Li$_{3}$B$_{7}$O$_{12}$ (space group P-1, #2) was studied in r2SCAN meta-GGA, where its bulk modulus equals 65 GPa.
Within r2SCAN meta-GGA, LaZnSn intermetallic (space group P6$_{3}$/mmc, #194) is found to have a quadrupole coupling size (Zn) of 5.67 MHz, a highest NQR line (Zn) of 1.70 MHz, a field gradient Vzz (Sn) of -4.93 ×10²¹ V/m² and a field gradient's asymmetry (Sn) of 0.00.
Ca4AsNSe (space group No. 107) was studied in HSE06 hybrid DFT, where its calculated band gap equals 1.80 eV.
C$_{16}$H$_{16}$Cl$_{2}$N$_{4}$O$_{6}$ (space group P-1, #2) was studied in r2SCAN+rVV10, where its bulk over shear modulus equals 2.59, its longitudinal sound speed equals 3.92 km/s, its transverse sound speed equals 1.98 km/s, its mean sound speed equals 2.22 km/s, its Debye temperature equals 303 K and its minimum lattice thermal conductivity equals 0.92 W/(m K).
NiAlCr$_{4}$S$_{8}$ (nickel aluminum chromium sulfide) (space group F-43m, #216) was studied in r2SCAN meta-GGA, where its shear modulus equals 49.1 GPa, its Young's modulus equals 126 GPa, its Poisson ratio equals 0.28, its density equals 3.78 g/cm³, its hydrostatic bulk modulus equals 95.1 GPa and its universal anisotropy index equals 0.02.
MnRhPdSn intermetallic (space group I-4m2, #119) was studied in r2SCAN meta-GGA, where its largest spin moment within a sphere equals 4.12 μB.
Within r2SCAN+rVV10, Ca3IBr5 (space group Cmmm) is found to have a volume of 34.4 Å³/atom.
Within r2SCAN+U, MnRh$_{2}$O$_{6}$ (manganese rhodium oxide) (space group P4$_{2}$/mnm, #136) is found to have a shear modulus of 94.3 GPa, a Young's modulus of 251 GPa, a Poisson ratio of 0.33, a density of 6.56 g/cm³, a hydrostatic bulk modulus of 245 GPa and a universal anisotropy index of 5.4.
Within r2SCAN meta-GGA, PtCu$_{14}$Au intermetallic (space group Amm2, #38) is found to have a calculated band gap of 0.00 eV.
RuRh$_{4}$Pt$_{4}$ intermetallic (space group I4/mmm, #139) was studied in r2SCAN meta-GGA, where its magnetic moment equals 0.24 μB/atom.
Within r2SCAN+U, Ca$_{2}$YWO$_{6}$ (calcium yttrium tungsten oxide) (space group C2/m, #12) is found to have a sizes of spin moments (with spin-orbit coupling, W) of 0.42 μB.
Y8PtS3 (space group P63mc) was studied in r2SCAN+rVV10, where its formation energy equals -1.31 eV/atom.
RbMoF$_{4}$ (rubidium molybdenum fluoride) (space group P2$_{1}$/c, #14) was studied in HSE06 hybrid DFT, where its calculated band gap equals 3.66 eV.
Within r2SCAN+rVV10, NaSn(C2O4)F·H2O (space group P-1) is found to have a distance to the next valence band of 0.34 eV.
Within r2SCAN meta-GGA, Lu6Co2Ga (space group Immm) is found to have an electrons per atom (filled shells, Lu 5d) of 2.1, a band centre from the Fermi level (filled shells, Lu 5d) of -1.70 eV, an electrons per atom (filled shells, Lu 4f) of 14, a band centre from the Fermi level (filled shells, Lu 4f) of -4.75 eV, an electrons per atom (filled shells, Co 3d) of 8.0 and a band centre from the Fermi level (filled shells, Co 3d) of -1.60 eV.
MgCuAu14 (space group No. 123) was studied in r2SCAN meta-GGA, where its nearest neighbours (Au–Au) equals 2.85 Å, its nearest neighbours (Cu–Au) equals 2.85 Å and its nearest neighbours (Mg–Au) equals 2.86 Å.